DFT results

At the r²SCAN level, Ba2CaBiO6 [R-3, No. 148] shows a density of 6.36 g/cm³, a cohesive energy Ec of 4.80 eV/atom and a DOS at EF of 0.595 per eV per atom.